We ran hybrid DFT (HSE06) on orthorhombic lanthanum tantalate (carriers: electrons) and found that its electron mass in HSE06 without spin-orbit coupling, in the lightest direction is 0.83 mₑ, its electron mass in HSE06 without spin-orbit coupling, in the heaviest direction is 2.60 mₑ, its assured density-of-states mass of the electrons in HSE06 without spin-orbit coupling is 1.58 mₑ, its complexity factor of the electrons in HSE06 without spin-orbit coupling is 1.4, its assured complexity factor of the electrons in HSE06 without spin-orbit coupling is 1.1 and its least vertical distance from the electrons' band to the next, near its edge, in HSE06 without spin-orbit coupling is 0.00 eV.